Calculated properties

[DFT-r2SCAN] BaNb2O6 in Pbam, at 300 K: median speed (heat carriers along the best direction) = 3.8 km/s, median lifetime (heat carriers along the best direction) = 0.83 ps
[DFT-r2SCAN] RbNa5Be8O11 in #2, T/K = 300: median speed (heat carriers along the best direction) = 1.4 km/s, median lifetime (heat carriers along the best direction) = 0.59 ps
[DFT-r2SCAN] cupric selenate in #15, T/K = 300: median speed (heat carriers along the worst direction) = 1.5 km/s, median lifetime (heat carriers along the worst direction) = 14 ps
[r²SCAN+U] MnGa4O8 in #12, T/K = 300: median speed (heat carriers along the best direction) = 2.9 km/s, median lifetime (heat carriers along the best direction) = 9.6 ps